Computed values

Formula; Symmetry; Case; Method; Remark; ²⁹Si isotropic hyperfine coupling constant [MHz]; ²⁹Si anisotropic hyperfine parameter b (with A∥ = a + 2b) [MHz]
3C-carborundum; #216; Mo on the Si site, 3C polytype, charge 0, spin 1, about Td symmetry, nucleus: Si with 4 C at 1.88 to 1.89 Å, 6.17 Å from the atom with the most spin, mean of 12 alike; r2SCAN on HSE06 geometries; the isotropic part lacks core polarization; -1.12; -0.08
beta-trisilicon tetranitride; -; Os on the Si site, charge +2, spin 1, about Cs symmetry, nucleus: Si with 4 N at 1.71 to 1.79 Å, 3.1 Å from the atom with the most spin, mean of 2 alike; HSE06; "the ground state is unsure; the isotropic part lacks core polarization"; -6.28; -0.96
diamond cubic Si; Fd-3m; Au on Si's site next to Bi on Si's site, charge +1, spin 3/2, about C3v symmetry, nucleus: Si with 4 Si at 2.34 to 2.36 Å, 6.4 Å from the atom with the most spin, mean of 3 alike; r2SCAN on HSE06 geometries; "the ground state is unsure; the isotropic part lacks core polarization"; -2.88; -1.24